With r2SCAN, we obtain for the Ca-Mg-Cu compound Ca8Mg2Cu (C2/m) an elastic constant C11 of 32.5 GPa, an elastic constant C12 of 13.8 GPa, an elastic constant C13 of 19.4 GPa, an elastic constant C22 of 38.7 GPa, an elastic constant C23 of 12.4 GPa and an elastic constant C33 of 36.6 GPa.

With r2SCAN, we obtain for Mg2Pd3Au3 (Pmmm) an elastic constant C11 of 189 GPa, an elastic constant C12 of 106 GPa, an elastic constant C13 of 123 GPa, an elastic constant C22 of 186 GPa, an elastic constant C23 of 119 GPa and an elastic constant C33 of 187 GPa.

Calculations on Y2Rh12Si7 (yttrium rhodium silicide) (P-3) with r2SCAN yield an elastic constant C15 of 1.0 GPa.

Calculations on the Mg-Ag-Bi compound MgAg2Bi (P4/mmm) with r2SCAN yield an elastic constant C11 of 72.2 GPa, an elastic constant C12 of 65.3 GPa, an elastic constant C13 of 59.6 GPa, an elastic constant C33 of 82.2 GPa, an elastic constant C44 of 26.9 GPa and an elastic constant C66 of 22.5 GPa.

With r2SCAN, we obtain for Sr2TiGeO6 (Fm-3m) an elastic constant C11 of 339 GPa, an elastic constant C12 of 121 GPa and an elastic constant C44 of 140 GPa.

Calculations on the Cu-Au-Al compound Cu2Au8Al (C2/m) with r2SCAN yield an elastic constant C46 of 12.8 GPa.

With r2SCAN+rVV10, we obtain for BaSm2Te4 (barium samarium telluride) (Pnma) an elastic constant C11 of 58.8 GPa, an elastic constant C12 of 25.5 GPa, an elastic constant C13 of 26.6 GPa, an elastic constant C22 of 73.6 GPa, an elastic constant C23 of 32.8 GPa and an elastic constant C33 of 73.8 GPa.

Calculations on CuC10N4H4S4Cl2 (P-1) with r2SCAN+rVV10 yield an elastic constant C45 of -6.7 GPa, an elastic constant C46 of 2.8 GPa and an elastic constant C56 of -0.5 GPa.

With r2SCAN+rVV10, we obtain for MgCO3·3H2O (P2_1/c) an elastic constant C11 of 47.9 GPa, an elastic constant C12 of 18.5 GPa, an elastic constant C13 of 36.9 GPa, an elastic constant C22 of 92.3 GPa, an elastic constant C23 of 34.2 GPa and an elastic constant C33 of 82.2 GPa.

With r2SCAN, we obtain for the Ca-Mg-Au compound CaMg5Au2 (Immm) an elastic constant C11 of 53.8 GPa, an elastic constant C12 of 38.3 GPa, an elastic constant C13 of 45.6 GPa, an elastic constant C22 of 97.7 GPa, an elastic constant C23 of 30.9 GPa and an elastic constant C33 of 74.6 GPa.

Calculations on the Sc-Mg-Au compound ScMg2Au3 (P4/mmm) with r2SCAN yield an elastic constant C11 of 122 GPa, an elastic constant C12 of 73.4 GPa, an elastic constant C13 of 84.5 GPa, an elastic constant C33 of 126 GPa, an elastic constant C44 of 54.2 GPa and an elastic constant C66 of 54.0 GPa.

Calculations on C2H7O8P2Yb (P-1) with r2SCAN+rVV10 yield an elastic constant C11 of 88.8 GPa, an elastic constant C12 of 24.6 GPa, an elastic constant C13 of 26.6 GPa, an elastic constant C22 of 138 GPa, an elastic constant C23 of 19.2 GPa and an elastic constant C33 of 37.3 GPa.

Calculations on the Ag-Au-Zn compound Ag4AuZn4 (I4/mmm) with r2SCAN yield an elastic constant C11 of 122 GPa, an elastic constant C12 of 107 GPa, an elastic constant C13 of 109 GPa, an elastic constant C33 of 108 GPa, an elastic constant C44 of 60.6 GPa and an elastic constant C66 of 52.1 GPa.

With r2SCAN, we obtain for trimanganese silicide (Pmmn) an elastic constant C11 of 250 GPa, an elastic constant C12 of 16.4 GPa, an elastic constant C13 of 48.0 GPa, an elastic constant C22 of 301 GPa, an elastic constant C23 of 56.4 GPa and an elastic constant C33 of 225 GPa.

Calculations on KSbP2Se6 (P21) with r2SCAN+rVV10 yield an elastic constant C11 of 34.6 GPa, an elastic constant C12 of 13.8 GPa, an elastic constant C13 of 13.3 GPa, an elastic constant C22 of 21.7 GPa, an elastic constant C23 of 15.6 GPa and an elastic constant C33 of 28.7 GPa.

Calculations on CuTeF6 (C2/c) with r2SCAN yield an elastic constant C46 of -2.7 GPa.

Calculations on W3TeO12 (P1) with r2SCAN yield an elastic constant C11 of 142 GPa, an elastic constant C12 of 39.4 GPa, an elastic constant C13 of -25.6 GPa, an elastic constant C22 of 201 GPa, an elastic constant C23 of 37.8 GPa and an elastic constant C33 of 211 GPa.

Calculations on Ru3IrO8 (ruthenium iridium oxide) (Immm) with r2SCAN yield an elastic constant C11 of 571 GPa, an elastic constant C12 of 181 GPa, an elastic constant C13 of 185 GPa, an elastic constant C22 of 506 GPa, an elastic constant C23 of 46.6 GPa and an elastic constant C33 of 523 GPa.

With r2SCAN, we obtain for ordered CuIn0.5Al0.5SeS (C2) an elastic constant C11 of 120 GPa, an elastic constant C12 of 61.0 GPa, an elastic constant C13 of 37.6 GPa, an elastic constant C22 of 97.4 GPa, an elastic constant C23 of 61.1 GPa and an elastic constant C33 of 117 GPa.

Calculations on SrMnFeAs2 (strontium manganese iron arsenide) (I-4m2) with r2SCAN yield an elastic constant C11 of 111 GPa, an elastic constant C12 of 31.5 GPa, an elastic constant C13 of 35.4 GPa, an elastic constant C33 of 85.2 GPa, an elastic constant C44 of 18.9 GPa and an elastic constant C66 of 37.4 GPa.

With r2SCAN+rVV10, we obtain for AgInSiSe4 (I-4) an elastic constant C11 of 55.1 GPa, an elastic constant C12 of 28.4 GPa, an elastic constant C13 of 31.3 GPa, an elastic constant C33 of 51.9 GPa, an elastic constant C44 of 25.8 GPa and an elastic constant C66 of 28.4 GPa.

Calculations on Ca3Ni2O7 (calcium nickel oxide) (Cmc2_1) with r2SCAN+U yield an elastic constant C44 of 76.2 GPa, an elastic constant C55 of 74.5 GPa and an elastic constant C66 of 72.4 GPa.

Calculations on the Mn-Cu compound MnCu7 (Fm-3m) with r2SCAN yield an elastic constant C11 of 188 GPa, an elastic constant C12 of 129 GPa and an elastic constant C44 of 88.4 GPa.

Calculations on Am2O2Br (C2/m) with r2SCAN yield an elastic constant C11 of 105 GPa, an elastic constant C12 of 44.3 GPa, an elastic constant C13 of 32.3 GPa, an elastic constant C22 of 102 GPa, an elastic constant C23 of 40.7 GPa and an elastic constant C33 of 81.1 GPa.

Calculations on TlV4O10 (thallium vanadium oxide) (P-1) with r2SCAN+U yield an elastic constant C44 of 22.3 GPa, an elastic constant C55 of 17.0 GPa, an elastic constant C66 of 52.0 GPa, an elastic constant C14 of 1.5 GPa, an elastic constant C15 of 3.4 GPa and an elastic constant C16 of -8.6 GPa.

With r2SCAN, we obtain for BaSr3Cu (Pm-3m) an elastic constant C11 of 29.0 GPa, an elastic constant C12 of 9.3 GPa and an elastic constant C44 of 9.3 GPa.

With r2SCAN, we obtain for SrPd2SiP (I4mm) an elastic constant C11 of 177 GPa, an elastic constant C12 of 57.3 GPa, an elastic constant C13 of 88.1 GPa, an elastic constant C33 of 175 GPa, an elastic constant C44 of 63.1 GPa and an elastic constant C66 of 36.2 GPa.

Calculations on the Sr-Mg-Zn compound Sr2MgZn2 (Immm) with r2SCAN yield an elastic constant C11 of 50.2 GPa, an elastic constant C12 of 21.3 GPa, an elastic constant C13 of 26.6 GPa, an elastic constant C22 of 45.1 GPa, an elastic constant C23 of 20.6 GPa and an elastic constant C33 of 40.5 GPa.

With r2SCAN, we obtain for Ti3Si (titanium silicide) (Cmcm) an elastic constant C44 of 78.4 GPa, an elastic constant C55 of 85.3 GPa and an elastic constant C66 of 27.0 GPa.

With r2SCAN, we obtain for the In-Ga-Sn compound In3Ga4Sn2 (P-1) an elastic constant C24 of 1.7 GPa, an elastic constant C25 of 2.5 GPa, an elastic constant C26 of 0.8 GPa, an elastic constant C34 of 0.2 GPa, an elastic constant C35 of -1.3 GPa and an elastic constant C36 of -1.7 GPa.

Calculations on SnNbSe2 (tin niobium selenide) (P6_3/mmc) with r2SCAN yield an elastic constant C11 of 127 GPa, an elastic constant C12 of 39.8 GPa, an elastic constant C13 of 22.2 GPa, an elastic constant C33 of 171 GPa and an elastic constant C44 of 10.5 GPa.

With r2SCAN, we obtain for Ni2PtSe4 (nickel platinum selenide) (P-1) an elastic constant C24 of -16.7 GPa, an elastic constant C25 of -0.4 GPa, an elastic constant C26 of -17.2 GPa, an elastic constant C34 of -2.9 GPa, an elastic constant C35 of 22.2 GPa and an elastic constant C36 of 0.8 GPa.